Simulation summary

When HfZrS4 [P-1] is calculated with DFT (PBEsol) (remark: doubtful: it includes the strain energy of another functional's geometry), the E_rel (reference: C2/m ordering, 33% unlike pairs) is 0.194 meV per atom.